Within one-shot HSE06 on r²SCAN+rVV10 orbitals and geometries, an unsupported (101) nanosheet comprising 5 cationic layers of t-HfO2 (P42/nmc) (indexed on a 3.6 × 3.6 × 5.2 Å cell, with 3 H2O taken up on each face per 45 Å² cell) (remark: not checked against measurements; it may have no barrier to the lower form; only metastable) is found to have an energy measured from the monoclinic (P21/c) bulk and a reservoir of free H2O at 0 K of 148.3 meV per cation.
Within LDA on r²SCAN+rVV10 geometries, an unsupported (100) nanosheet comprising 8 cationic layers of t-Hf0.5Zr0.5O2 (P42/nmc) (indexed on a 3.6 × 3.6 × 5.2 Å cell, Hf and Zr in alternate planes, with 1 H2O taken up on each face per 37 Å² cell) (remark: not checked against measurements; it may have no barrier to the lower form; only metastable) is found to have an energy measured from the monoclinic (P21/c) bulk and a reservoir of free H2O at 0 K of 298.6 meV per cation.
Within PBEsol on r²SCAN+rVV10 geometries, a free-standing (100) film of 6 cation layers cut from monoclinic (P21/c) ZrO2 (with 1 H2O taken up on each face per 28 Å² cell) (remark: not checked against measurements) is found to have an energy measured from the monoclinic (P21/c) bulk and a reservoir of free H2O at 0 K of 183.4 meV per cation.